crystal	space group	functional	result
Ti6CoSe2	P-62m	r²SCAN	ρλ along the worst axis 58.9 ×10⁻¹⁶ Ω m²
NiCu	R-3m	r²SCAN	ρλ along the worst axis 13.7 ×10⁻¹⁶ Ω m²
Sr₇Al₁₀	#166	r²SCAN	ρλ along the worst axis 57.2 ×10⁻¹⁶ Ω m²
BaCaZn2	P4/mmm	r²SCAN	ρλ along the worst axis 17.3 ×10⁻¹⁶ Ω m²
Rb₄LiPa₃S₈	#166	r2SCAN+rVV10	ρλ along the worst axis 241 ×10⁻¹⁶ Ω m²; spin polarisation of the current 100 %
Mg₄InGa₅	#123	r²SCAN	ρλ along the worst axis 10.9 ×10⁻¹⁶ Ω m²
SrPt₃Bi₃	#176	r2SCAN+rVV10	ρλ along the worst axis 35.3 ×10⁻¹⁶ Ω m²
HoPdSn	#62	r²SCAN	ρλ along the worst axis 26.4 ×10⁻¹⁶ Ω m²
Zr₂Rh₃Ga₉	#63	r²SCAN	ρλ along the worst axis 92.0 ×10⁻¹⁶ Ω m²
Nb6VFe	I4/mmm	r²SCAN	ρλ along the worst axis 21.4 ×10⁻¹⁶ Ω m²
Zr₆MoTe₂	#189	r²SCAN	ρλ along the worst axis 38.2 ×10⁻¹⁶ Ω m²; spin polarisation of the current 22 %
SrCa₅Zn₆	#65	r²SCAN	ρλ along the worst axis 15.5 ×10⁻¹⁶ Ω m²
Ti₄CAs₂	#55	r²SCAN	ρλ along the worst axis 38.0 ×10⁻¹⁶ Ω m²; spin polarisation of the current 29 %
SnP₁₅	#2	r2SCAN+rVV10	ρλ along the worst axis 439 ×10⁻¹⁶ Ω m²
Y₃CuTe₂	#12	r2SCAN+rVV10	ρλ along the worst axis 44.8 ×10⁻¹⁶ Ω m²
CaRh₄Si₃	#123	r²SCAN	ρλ along the worst axis 14.8 ×10⁻¹⁶ Ω m²